Simulation summary

When a Zn atom (bonded to 4 O at 1.91 to 2.00 Å) in a-InGaZnO$_{4}$ obtained at a quenching rate of 270 K ps⁻¹ (defect-free, quenched sample 6) is calculated with r2SCAN with semicore states (remark: such values missed their lab check; a learned potential made the glass), the ⁶⁷Zn NQCC (C_Q) is -22.5 MHz.
We ran RPBE//rev-vdW-DF2 on a self-adatom on Ir(111) precovered with 2.9 I atoms nm⁻² (1.03 nm² cell) (remark: the same calculation in rev-vdW-DF2 missed its lab check on clean surfaces) and found that its formation energy with respect to Ir(s) is 1.35 eV and its change in adsorption energy relative to the clean surface (positive = weaker binding) is -0.37 eV.
We ran DFT (r2SCAN) on an O atom (neighbours Ga at 1.84 Å (which has 5 O), Ga at 1.90 Å (4 O), In at 2.23 Å (3 O); 3.61 Å from the defect) at an O vacancy holding one H (charge 0; as H on metal; the missing O was bonded to 1 In and 3 Ga; nearest metals Ga at 2.1 Å, In at 2.1 Å, Ga at 2.3 Å, Ga at 2.4 Å and Ga at 3.3 Å) in a-InGaO (In:Ga = 1:2) (remark: a learned potential made the glass; this form is never the stable one in HSE06) and found that its N$_{s}$↑ − N$_{s}$↓ in the atom's PAW sphere is 0.008 electrons and its p-electron spin moment of the atom within its PAW sphere is 0.042 electrons.
When wurtzite Al$_{0.83}$Sc$_{0.17}$N doped with 4.17% Gd on the cation sites (stress-free, one quasi-random Al38Sc8Gd2N48 cell, uniform polarization reversal through the layered hexagonal structure) is calculated with DFT (r2SCAN), the spontaneous polarization P$_{s}$ (half the switched charge along c) is 120.8 μC/cm².
We ran r2SCAN+rVV10 on Hf$_{0.5}$Zr$_{0.5}$O$_{2}$:Yb (Pca2₁, 12.5% cation-site substitution, 3.12% of O sites vacant for charge balance) (stress-free, one quasi-random Hf14Zr14Yb4O62 cell) and found that its effective number of nearest neighbors of O is 3.4 and its mean bond length around O is 2.142 Å.
When gaseous GeHMe2Cl (name: chlorodimethylgermane) is calculated with ωB97X-D3(BJ), the zero-point energy is 2.268 eV.
We ran transition-state theory on r2SCAN+rVV10 on (2,4-dimethylpentadienyl)(ethylcyclopentadienyl)ruthenium adsorbed on AlN(0001) with a mixed 3:1 NH$_{2}$:NH$_{3}$ termination, one group on every top Al atom (1.00 nm² cell) (remark: not checked against measurements; crowded by its periodic images; the polar slab has an unscreened field) and found that its Arrhenius activation energy E$_{a}$,des for desorption of the intact molecule, T = 250 °C is 0.69 eV, its log10 A (s⁻¹), molecular desorption, 250 °C is 17.7, its 150 °C rate constant for desorption as the intact molecule, as log10(k/s⁻¹) is 9.5, its 250 °C rate constant for desorption as the intact molecule, as log10(k/s⁻¹) is 11.1, its 350 °C rate constant for desorption as the intact molecule, as log10(k/s⁻¹) is 12.1 and its 450 °C rate constant for desorption as the intact molecule, as log10(k/s⁻¹) is 12.9.
When dissociative electron attachment to gas-phase SeO$_{2}$F$_{2}$ yielding SeOF$_{2}$⁻ + O is calculated with B2GP-PLYP-D3(BJ)//ωB97X-D3(BJ) (remark: not checked against measurements), the 0 K thermochemical threshold energy is 0.05 eV.